Q: What does HSE06 hybrid DFT give for AgIn (space group Amm2)?
A: The computed energy band gap is 0.00 eV.

Task: estimate the PET-OMat-S (machine-learned potential) result for Zr2GeSi2 (space group C2/c).
Answer: bulk modulus B 114 GPa

Task: estimate the Stillinger-Weber (force field) result for ordered Cd0.25Zn0.75S0.25Se0.75 (space group Cm).
Answer: bulk modulus B 69 GPa

Task: estimate the r²SCAN+SOC result for Ti3Pd (space group Cmcm).
Answer: V/N 16.3 A^3/atom

Task: estimate the HSE06 hybrid DFT result for Ga4AlN2P3 (space group R3m).
Answer: V/N 16.6 A^3/atom

Task: estimate the SCAN result for Fe2AlSi (space group P4/mmm).
Answer: computed energy band gap 0.00 eV

Q: What does BEEF-vdW give for GdPd2In (space group Fm-3m) (+2% biaxial strain in the (001) plane) (remark: without LO-TO splitting)?
A: The maximum zone-center phonon frequency (no LO-TO splitting) is 134 cm^-1.

Q: What does HSE06 hybrid DFT give for AgInSeTe (space group R3m) (remark: doubtful: it includes the strain energy of another functional's geometry)?
A: The enthalpy of formation is -0.42 eV/atom.

Q: What does AM05 give for WAlS4 (space group P2_1/c)?
A: The V/N is 17.8 A^3/atom.

Q: What does DFT (PBEsol) give for K2MgH3F (space group Immm) (+2% isotropic strain within the (001) plane)?
A: The minimum optical phonon frequency ω_min at the Γ point (imaginary modes negative) is 104.3 cm^-1, the average high-frequency dielectric constant is 2.844 and the polarization-averaged long-wavelength refractive index is 1.686.

Task: estimate the DFT (PBEsol) result for ordered Fe3Al0.5Ga0.5Si2 (space group I4/mmm).
Answer: longitudinal sound velocity v_l (polycrystalline) 7.739 km s⁻¹, transverse elastic wave velocity in the polycrystal 4.427 km s⁻¹ and Debye temperature from elastic constants 667.0 K

Q: What does DFT (PBEsol) give for CsKGa2Pb2 (space group P4mm)?
A: The minimum optical phonon frequency ω_min at the Γ point (imaginary modes negative) is 27.84 cm^-1.

Task: estimate the r2SCAN meta-GGA result for ScHf4 (space group I4/m).
Answer: density of states within about 0.4 eV of the Fermi energy 1.338 states/eV per atom and maximum zone-centre vibrational frequency of the computational cell 201.5 cm^-1

Task: estimate the HSE06 hybrid DFT result for K2CdBr2Cl2 (space group C2/m) ((001)-plane biaxial strain: -2.25%, cell clamped out of plane).
Answer: computed lowest direct band-gap energy E_dir 4.855 eV, strain energy 4.084 meV atom⁻¹ and average in-plane stress (σ_xx + σ_yy)/2 (tensile > 0) -0.970 GPa

Q: What does PET-MAD-S 1.6 (machine-learned potential) give for Ti2Cr (space group Cmcm) (uniaxial ε_[010] = +2.4%, ε_⊥ = 0)?
A: The minimum optical phonon frequency ω_min at the Γ point (imaginary modes negative) is 125.2 cm^-1.

Q: What does DFT (PBEsol) give for Ba4PoTe3 (space group Pm-3m) ((001)-plane biaxial strain: +2.4%, cell clamped out of plane)?
A: The static ε_r is 14.4.

Q: What does DFT (PBEsol) give for ordered Sn0.25Si0.75 (space group P3m1) (uniaxial strain ε = -3% along [0001])?
A: The strain energy is 10.69 meV atom⁻¹ and the σ (uniaxial, tension positive) is -4.930 GPa.

Q: What does r2SCAN meta-GGA give for VNi2Sn (space group Fm-3m) (in the NbNi2Sn lattice)?
A: The magnetic moment is 0.57 μB per atom.

Q: What does r2SCAN meta-GGA give for Ag2ZnSiS2TeSe (space group Cm)?
A: The V/N is 23.7 A^3/atom.

Task: estimate the DFT (PBEsol) result for InGaSe2 (space group C2/c).
Answer: enthalpy of formation -0.47 eV/atom

Task: estimate the r2SCAN meta-GGA result for ordered InP0.375As0.5Sb0.125 (space group Pm).
Answer: mass density 5.271 g/cm3, mean nearest-neighbour (NN) spacing 2.601 angstrom, cell length a 7.453 angstrom, unit-cell parameter b 4.309 angstrom, unit-cell edge length c 14.28 angstrom and conventional-cell β 100.1 degrees

Task: estimate the HSE06 hybrid DFT result for HgZn3Te4 (space group Amm2).
Answer: computed lowest direct band-gap energy E_dir 1.356 eV

Q: What does GW (G0W0@PBE) give for CsLiSe (space group P4/nmm)?
A: The computed energy band gap is 3.87 eV.

Q: What does DFT (PBEsol) give for Cs3NbSeTe3 (space group R3m)?
A: The minimum optical phonon frequency ω_min at the Γ point (imaginary modes negative) is 28.84 cm^-1, the average high-frequency dielectric constant is 4.776 and the polarization-averaged long-wavelength refractive index is 2.186.

Task: estimate the rVV10 result for Ge2MnSe4 (space group R-3m).
Answer: computed energy band gap 0.00 eV

Q: What does HSE06 hybrid DFT give for Ag2CdSnTe4 (space group I-42m)?
A: The enthalpy of formation is -0.32 eV/atom.

Task: estimate the r2SCAN meta-GGA result for Ru2NiAl3 (space group P-3m1) (+1.5% isotropic strain within the (0001) plane).
Answer: lattice strain Δd/d_0 of the (0001) planes -0.792 %

Task: estimate the r2SCAN meta-GGA result for LaZnGe2Si (space group I4mm).
Answer: enthalpy of formation -0.37 eV/atom

Task: estimate the DFT (PBEsol) result for MgTaAu2 (space group P4/mmm).
Answer: V/N 17.1 A^3/atom

Q: What does DFT (PBEsol) give for Ta4AuC2As (space group P-6m2)?
A: The minimum optical phonon frequency ω_min at the Γ point (imaginary modes negative) is 66.55 cm^-1, the e-ph resistivity at 300 K (I ∥ ab) is 25.13 uOhm cm, the ρ_c (phonon-limited, 300 K) is 57.33 uOhm cm, the electron-phonon mass enhancement parameter λ is 0.312 and the electron mean free path λ (300 K) is 7.467 nm.

Task: estimate the HSE06 hybrid DFT result for Rb2ThBr2I4 (space group C2/m).
Answer: computed lowest direct band-gap energy E_dir 4.093 eV

Task: estimate the PET-OMat-S (machine-learned potential) result for Hf2Cr3Mn (space group R-3m) (uniaxial strain ε = +2.4% along [11-20]).
Answer: minimum optical phonon frequency ω_min at the Γ point (imaginary modes negative) 153.5 cm^-1